DFT results

compound  symmetry  system  theory  remark  result
Sn2YNaO6  P4/mmm  -  DFT-PBEsol  -  hole mass (harmonic mean over directions) 1.574 m_e
double perovskite NbAlSr2O6  -  +2.25% isotropic strain within the (111) plane  DFT-HSE06  doubtful: the result may have an error that comes from the set-up or the analysis  hole mass (harmonic mean over directions) 1.204 m_e
MnSnF6  P-1  -  DFT-PBEsol  doubtful  hole mass (harmonic mean over directions) 2.663 m_e
Rb2Li2HfTe4  C2/m  -  DFT-PBEsol  doubtful  hole mass (harmonic mean over directions) 0.304 m_e
C12H10CuN12  P-1  -1.5% biaxial strain in the (001) plane  r2SCAN+D4  doubtful  hole mass (harmonic mean over directions) 4.059 m_e
In2Sc3AlN6  Pm  -  LAK  -  hole mass (harmonic mean over directions) 0.464 m_e
BiScPb2O6  Fm-3m  with the lattice vectors of Pb2ScNbO6  DFT-PBEsol  doubtful  hole mass (harmonic mean over directions) 0.822 m_e
CsIF6  R-3m  -  MN12-L  doubtful  hole mass (harmonic mean over directions) 4.889 m_e
NaInHfF6  P312  -  DFT-PBEsol  -  hole mass (harmonic mean over directions) 1.607 m_e
C5H5Cl3Ti  P2_1/m  external pressure of 1.5 GPa  r2SCAN+D3(BJ)  -  hole mass (harmonic mean over directions) 3.940 m_e
AgZnGaS3  Cm  +1% biaxial strain in the (001) plane  DFT (LDA)  doubtful  hole mass (harmonic mean over directions) 1.162 m_e
BeMgGe2P4  I-4  -  DFT-PBEsol  -  hole mass (harmonic mean over directions) 0.287 m_e; shear modulus (Hill average) 42.60 GPa; Young's modulus (Hill average) 108.1 GPa; elastic constant C11 115.4 GPa; elastic constant C12 57.23 GPa